formula & space group & case & theory & result \\
\hline
AuMo2Se4 & Fd-3m, no. 227 & on the lattice of Cr2AuSe4 & r²SCAN & elastic constant C44 20.22 GPa; largest spin moment on one atom 2.098 μB; Poisson's ratio (Hill average) 0.454; longitudinal speed of sound in a polycrystal 4.097 km/s; transverse speed of sound in a polycrystal 1.185 km/s; elastic Debye temperature 144.7 K \\
Sr2Pt4Si3 & I-4m2 & - & PET-OMat-S (machine-learned potential) & elastic constant C44 46.88 GPa; Poisson's ratio (Hill average) 0.360; longitudinal speed of sound in a polycrystal 3.921 km/s; transverse speed of sound in a polycrystal 1.836 km/s; elastic Debye temperature 227.2 K \\
VLiNa2H6 & Fm-3m, no. 225 & - & GGA-PBEsol & elastic constant C44 27.74 GPa; largest spin moment on one atom 1.732 μB; Poisson's ratio (Hill average) 0.203; longitudinal speed of sound in a polycrystal 6.317 km/s; transverse speed of sound in a polycrystal 3.855 km/s; elastic Debye temperature 587.0 K \\
Co5Ta4 & I4/mmm, no. 139 & - & PET-OMat-S (machine-learned potential) & elastic constant C44 119.2 GPa; Poisson's ratio (Hill average) 0.335; longitudinal speed of sound in a polycrystal 4.896 km/s; transverse speed of sound in a polycrystal 2.439 km/s; elastic Debye temperature 340.1 K \\